{"compound": "Ho2O2(SO4)", "space_group": "C2/c", "method": "DFT-r2SCAN", "specific heat at constant volume at 298 K [J/(g K)]": 0.341}
{"compound": "LaAlSe2", "space_group": "Pm", "method": "DFT-r2SCAN", "specific heat at constant volume at 298 K [J/(g K)]": 0.292}
{"compound": "CuScOSe", "space_group": "P4/nmm", "method": "DFT-r2SCAN", "specific heat at constant volume at 298 K [J/(g K)]": 0.429}
{"compound": "Pt3Ge2", "space_group": "Pnma", "system": "T/K = 300", "method": "DFT-r2SCAN", "remark": "metallic, and in good metals electrons carry most of the heat; the lattice part leaves out scattering by electrons, so may be too high", "lattice thermal conductivity along the a axis [W m⁻¹ K⁻¹]": 1.1, "LTC along the b-axis [W m⁻¹ K⁻¹]": 1.5, "κL along c [W m⁻¹ K⁻¹]": 1.2}
{"compound": "Zr3SnO8", "space_group": "I-42m", "system": "mobile electrons", "method": "HSE06+SOC", "maximum S²σ/τ at room temperature [×10¹⁰ W/(m K² s)]": 15, "maximum S²σ/τ at 600 K [×10¹⁰ W/(m K² s)]": 33, "maximum S²σ/τ at 900 K [×10¹⁰ W/(m K² s)]": 41}
{"compound": "Cu2GeS3", "space_group": "P31m", "method": "DFT-r2SCAN", "remark": "without LO-TO splitting", "highest-frequency Γ mode without LO–TO splitting [cm^-1]": 374}
{"compound": "A15 Nb3Ir", "method": "PBEsol+SOC", "ħω_max [meV]": 38}
{"compound": "NiAs-type BaO", "system": "mobile electrons", "method": "HSE06+SOC", "S (600 K, doping 1e+18 cm⁻³) [μV K⁻¹]": -615, "S (600 K, doping 1e+19 cm⁻³) [μV K⁻¹]": -417, "S (600 K, doping 1e+20 cm⁻³) [μV K⁻¹]": -226, "S (600 K, doping 1e+21 cm⁻³) [μV K⁻¹]": -80}
{"compound": "Mg14ZnMnO16", "space_group": "Pmmm", "system": "T/K = 600", "method": "r2SCAN+U", "phonon thermal conductivity in the a direction inside one 100 nm grain [W m⁻¹ K⁻¹]": 7.3, "κL ∥ b (within one 100 nm grain) [W m⁻¹ K⁻¹]": 6.8, "intragrain lattice thermal conductivity along c for a grain size of 100 nm [W m⁻¹ K⁻¹]": 6.2}
{"compound": "tetragonal LaOF", "system": "T/K = 600", "method": "DFT-r2SCAN", "cubic anharmonic force as a percentage of the harmonic force at classical thermal displacements": 20, "% of heat-carrying phonon scattering from 4ph processes": 12, "tunnelling contribution as a percentage of thermal conductivity": 9}
{"compound": "Ba2GaSbO", "space_group": "P21/m", "system": "at 600 K", "method": "r2SCAN+rVV10", "lattice thermal conductivity along the a axis [W m⁻¹ K⁻¹]": 1.1, "LTC along the b-axis [W m⁻¹ K⁻¹]": 1.6, "κL along c [W m⁻¹ K⁻¹]": 0.96}
{"compound": "Mg3MoN4", "space_group": "Pmn2_1", "method": "DFT-r2SCAN", "remark": "signs depend on the cell's orientation", "piezo coefficient d15 [pC/N]": 2.4, "piezo coefficient d24 [pC/N]": 4.0, "piezo coefficient d31 [pC/N]": 6.2, "piezo coefficient d32 [pC/N]": 5.5, "piezo coefficient d33 [pC/N]": -15.5}